Compound & Space group & Case & Theory & Ionization potential [eV] \\
\hline
ZnSnF6 & R-3 & (10-10) surface, 7.6 Å film & DFT-PBEsol & 8.52 \\
NaAcTe2 & R-3m, #166 & (11-20) slab, 4.7 Å thin film & DFT-PBEsol & 4.94 \\